Computed values

monoclinic hafnium oxide [P21/c, monoclinic], tantalum interstitial, spin magnetic moments of 0 and 1 μB in charge states +1 and 0, respectively
functional: HSE06
remark: such values missed their lab check
E_rel (q = +1, from the q = 0 geometry): 0.82 eV
S (q = +1, from the q = 0 geometry): 30
effective vibrational energy ħΩ of the charge +1 state along the +1/0 configuration coordinate: 21 meV
E_rel (q = 0, from the q = +1 geometry): 1.27 eV
S (q = 0, from the q = +1 geometry): 44
effective vibrational energy ħΩ of the charge 0 state along the +1/0 configuration coordinate: 24 meV